Simulation summary

wurtzite (B4) ZnO with a bare (10-10) surface, surface Zn atom (bonded to 3 O, and to C of the adsorbate; 0.3 Å above the adsorbate-free surface's top heavy atom) beside the adsorbed product of the step GaMe3 → GaMe2* + Me*, adsorbed at an areal density of 0.75/nm² by r2SCAN+rVV10 (remark: the product may have lower forms) → minimum bond distance r_min(Zn–O) 2.04 Å, largest bond length d(Zn–O) 2.09 Å, r(Zn_surf–C_ads) 1.97 Å
substitutional zinc (Zn_Al) near the interface in an amorphous Al2O3-on-InGaZnO4 stack, both layers amorphous, a-Al2O3 side, 5.0 Å from interface 1, site with 5 O nearest neighbors by HISS (remark: one site in one model; not converged with the cell's size; the same calculation in HSE06 missed its lab check) → effective correlation energy U_eff at charge state 0 1.65 eV
dried amorphous SiO2, with strained, exposed Si and 1.4 free OH per nm², reaction O-H* + WF6 → O-WF5* + HF (first ligand exchange), cell area 1.45 nm² by r2SCAN+rVV10 (remark: this method missed its lab check on barriers; one patch of a glass that a learned potential made) → saddle-point energy relative to the reactant asymptote 0.24 eV, reverse activation energy relative to the adsorbed products 1.02 eV
loss of H⁺ from [ScF2(H2O)4]⁺ to give [ScF2(OH)(H2O)3] in water by LC-ωPBE-D3(BJ)/SMD//B3LYP-D4 with no outer waters and a literature proton hydration energy (remark: the same calculation in ωB97M-V/SMD missed its lab check; the method's mean absolute error on like measurements is 4.1 log units) → −log Ka at 25 °C 7.3